First-principles data

We ran PBEsol on Hf2Pd3P3 (space group No. 62) and found that its min. optical phonon freq. (Γ point) is 37 1/cm, its highest Γ-point phonon frequency without LO–TO splitting is 435 1/cm and its rms vibrational wavenumber is 215.1 1/cm.